DFT-r2SCAN run on AlAg3Co4 (space group Cm, No. 8), FM finished: net magnetization = 0.88 μ_B/atom
PET-MAD-S 1.6 (machine-learned potential) run on Pb4Po3Te (space group Pm-3m, No. 221) finished: arithmetic mean of the Voigt and Reuss shear moduli = 14.29 GPa, isotropic Young's modulus in the Voigt–Reuss–Hill (VRH) scheme = 38.05 GPa, stiffness matrix element C11 = 102.5 GPa, stiffness matrix element C12 = 5.12 GPa, stiffness matrix element C44 = 4.18 GPa, VRH Poisson's ratio = 0.331
DFT (LDA) run on Au4PtY (space group F-43m, No. 216) finished: formation energy per atom = -0.43 eV atom⁻¹
DFT (LDA) run on Co2Y2Mg3 (space group Cmmm, No. 65) finished: mean density of states in a window of roughly ±0.2 eV centred on EF = 0.814 states/eV per atom
DFT-HSE06 run on MgGeAs2 (space group I-42d, No. 122), pressurized to 1 GPa finished: average volume per atom = 24.2 Å^3/atom
DFT-PBEsol run on Hf4CrC2N3 (space group I4mm), on the lattice of Ti4CrC2N3 finished: mean nearest-neighbour (NN) spacing = 2.043 Å, mean distance between the hafnium site and the 6 closest atoms = 2.105 Å
DFT-PBEsol run on Pb3ZnLa5 (space group P63/mcm, No. 193), under biaxial strain of -1.6% in the (0001) plane finished: calculated band gap = 0.00 eV
DFT-r2SCAN run on Rh6PdCu (space group C2/m), -0.75% biaxial strain in the (001) plane finished: average volume per atom = 13.5 Å^3/atom
DFT-r2SCAN run on GaAg2SbSe4 (space group Cmme, No. 67) finished: formation energy per atom = -0.26 eV atom⁻¹
PET-OMat-S (machine-learned potential) run on Ni5In2 (space group Cccm), -1.5% biaxial strain in the (001) plane finished: average volume per atom = 13.5 Å^3/atom
SG4 run on La2NTeF (space group C2/m, No. 12) (remark: doubtful: it includes the strain energy of another functional's geometry) finished: formation energy per atom = -2.26 eV atom⁻¹
DFT-PBEsol run on Ag2ZnGa2S5 (space group Cm), -1.5% biaxial strain in the (001) plane finished: harmonic mean of the directional hole effective masses = 0.706 m₀, ΔE vs. the undeformed cell = 2.568 meV/atom, ⟨σ∥⟩ (tension positive) = -1.268 GPa
DFT-r2SCAN run on AgNiBa4O8 (space group Cmmm, No. 65), +1% axial strain in the [100] direction finished: longest Ba–neighbour distance in the first coordination sphere = 2.914 Å, average strain perpendicular to the loading direction = -0.267 %
DFT-r2SCAN run on ZnCaSi (space group P63/mmc, No. 194), under biaxial strain of -0.75% in the (0001) plane finished: mean density of states in a window of roughly ±0.2 eV centred on EF = 0.221 states/eV per atom, ΔE vs. the undeformed cell = 1.402 meV/atom, ⟨σ∥⟩ (tension positive) = -1.298 GPa
DFT-r2SCAN run on Zr3Pt2NiGe3 (space group P3m1), +0.5% biaxial strain in the (11-20) plane finished: calculated minimum vertical band gap = 1.471 eV
DFT-PBEsol run on AlRu4Nb2Ti (space group R-3m, No. 166), under biaxial strain of +1% in the (0001) plane finished: mean density of states in a window of roughly ±0.2 eV centred on EF = 0.438 states/eV per atom, ΔE vs. the undeformed cell = 3.736 meV/atom, ⟨σ∥⟩ (tension positive) = 3.913 GPa
DFT-r2SCAN run on Zn6AgSc (space group P4/mmm, No. 123) finished: crystal density = 7.264 g cm⁻³, mean nearest-neighbour (NN) spacing = 2.726 Å, length of lattice vector a = 4.172 Å, c-axis length = 7.161 Å, mean distance between the scandium site and the 12 closest atoms = 2.847 Å
DFT-HSE06 run on monoclinic ZrO2, [010], [100] shear strain component = +4.5% (remark: doubtful) finished: harmonic mean of the directional hole effective masses = 2.490 m₀
PBEsol+D3(BJ) run on Hg2ZnSeTe2 (space group P3m1) finished: average volume per atom = 29.2 Å^3/atom
PET-OMat-S (machine-learned potential) run on Rh2SrSi2 (space group I4/mmm, No. 139) finished: compression modulus = 79 GPa
DD-r2SCANH run on Mg6GeO8 (space group Fm-3m, No. 225), under biaxial strain of -1.6% in the (001) plane finished: calculated minimum vertical band gap = 8.178 eV
DFT-r2SCAN run on Hf2BiKO6 (space group R3, No. 146) finished: arithmetic mean of the Voigt and Reuss shear moduli = 77.81 GPa, isotropic Young's modulus in the Voigt–Reuss–Hill (VRH) scheme = 190.1 GPa, stiffness matrix element C11 = 238.0 GPa, stiffness matrix element C12 = 80.92 GPa, stiffness matrix element C13 = 52.84 GPa
M08-SO run on InKCs2H4 (space group Cm, No. 8) finished: calculated band gap = 2.97 eV
DFT-PBEsol run on GeCO4 (space group I-4, No. 82) (remark: doubtful) finished: harmonic mean of the directional hole effective masses = 3.749 m₀
DFT-r2SCAN run on Co5B2 (space group Cmmm) (remark: doubtful: it relaxed to a cell whose proportions differ from the given one's by over 8%) finished: net magnetization = 1.10 μ_B/atom
PBEsol+DMFT run on RuHf3Sr4O12 (space group P4/mmm, No. 123), in the Ba4Hf3RuO12 lattice finished: maximum long-time d-shell magnetic moment in the paramagnetic phase = 1.575 μB, maximum instantaneous local moment of a d shell = 1.998 μB
PET-OMat-S (machine-learned potential) run on La3Li3Sb4 (space group I-43d) finished: formation energy per atom = -0.88 eV atom⁻¹
PET-OMAD-S (machine-learned potential) run on Pt2ScY (space group P4/mmm, No. 123) finished: average volume per atom = 18.9 Å^3/atom
DFT-r2SCAN run on RhRb2CsO4 (space group I-4m2, No. 119), ε = -3% along [001], all other strain components zero finished: net magnetization = 0.25 μ_B/atom
DD-r2SCANH run on CB4Cl6O (space group R3m, No. 160), pressurized to 1.5 GPa finished: calculated band gap = 7.12 eV
rVV10 run on ZrICl (space group P-1, No. 2) finished: harmonic mean of the directional hole effective masses = 1.006 m₀, arithmetic mean of the Voigt and Reuss shear moduli = 15.68 GPa, isotropic Young's modulus in the Voigt–Reuss–Hill (VRH) scheme = 40.05 GPa, maximum zone-centre vibrational frequency of the computational cell = 292.2 cm^-1, E − E(C2/m ordering) = 12.99 meV/atom, VRH Poisson's ratio = 0.277
r2SCAN+rVV10 run on PtSnNbS6 (space group P3m1, No. 156) finished: average volume per atom = 20.5 Å^3/atom